Calculated properties

We ran PBE on Ho4Ni2InGe4 (C2/m) and found that its E$_f$ is -0.78 eV/atom. We ran PBE on Gd2ZnTiO6 (P21/c) and found that its E$_f$ is -2.94 eV/atom. When VBr3 (P-1) is calculated with HSE06, the E$_f$ is -1.33 eV/atom. As measured, VBr3 (R-3) has a formation enthalpy of -433.5 kJ/mol (298 K). We ran r²SCAN+rVV10 on NaCrON (I2$_1$2$_1$2$_1$, No. 24) and found that its E$_f$ is -1.26 eV/atom. When Li$_3$CoFeO$_5$ (P2$_1$, No. 4) is calculated with r²SCAN+U, the E$_f$ is -1.71 eV/atom. When Cs3Ca2MgBi3 (Pmmn) is calculated with r²SCAN+rVV10, the E$_f$ is -0.83 eV/atom. When Li$_2$Hf$_3$O$_7$ (P2$_1$/m, No. 11) is calculated with HSE06, the E$_f$ is -3.13 eV/atom. We ran r²SCAN on CuAu$_7$ (C2/m, No. 12) and found that its E$_f$ is 0.02 eV/atom. We ran r²SCAN+U on TlFeO3 (Pnma) and found that its E$_f$ is -1.26 eV/atom. We ran r²SCAN+rVV10 on KCuS (P4/nmm, No. 129) and found that its E$_f$ is -0.76 eV/atom. We ran r²SCAN on ScAl$_3$C$_2$O$_2$ (P3m1, No. 156) and found that its E$_f$ is -1.62 eV/atom. We ran PBE on SrAu2Ge2 (I4/mmm) and found that its E$_f$ is -0.50 eV/atom. When Al3CrO6 (P-1) is calculated with r²SCAN+U, the E$_f$ is -3.13 eV/atom. We ran r²SCAN on TaFe$_2$ (Fd-3m, No. 227) and found that its E$_f$ is -0.08 eV/atom. Experimentally, TaFe2 (P63/mmc) has a formation enthalpy of -13.8 kcal/mol (298 K). When Sc$_2$MgAl (Cmcm, No. 63) is calculated with r²SCAN, the E$_f$ is -0.29 eV/atom. We ran r²SCAN on BeAl2SiP4 (Pc) and found that its E$_f$ is -0.57 eV/atom. When Cs$_2$Al$_2$U$_3$O$_{13}$ (R-3m, No. 166) is calculated with r²SCAN+U, the E$_f$ is -3.06 eV/atom. When calcium hexafluorotitanate (CaTiF$_6$) (Fm-3m, No. 225) is calculated with r²SCAN+U, the E$_f$ is -3.89 eV/atom. When A15 Ti$_3$Hg (Pm-3n, No. 223) is calculated with PBE, the E$_f$ is -0.12 eV/atom. We ran r²SCANh on TaNbO$_2$N$_2$ (P-1, No. 2) and found that its E$_f$ is -2.10 eV/atom. We ran r²SCAN on CaNi$_2$RuB$_2$ (P6/mmm, No. 191) and found that its E$_f$ is -0.39 eV/atom. When Rb2NbVBr6 (P-3m1) is calculated with r²SCAN+rVV10, the E$_f$ is -1.46 eV/atom. When Rb3AuS (P63/mmc) is calculated with r²SCAN+rVV10, the E$_f$ is -0.77 eV/atom. When Y$_2$RuGa$_3$ (Cmcm, No. 63) is calculated with r²SCAN, the E$_f$ is -0.63 eV/atom.